{"compound": "otherwise unpassivated InAs(110) surface", "system": "reaction CH3* → CH3(g) (desorption of a radical) at a surface In atom, adjacent to a bare arsenic site, in-plane cell area 1.57 nm²", "method": "r²SCAN+rVV10", "d_In-C of the breaking bond, before rupture [angstrom]": 2.17}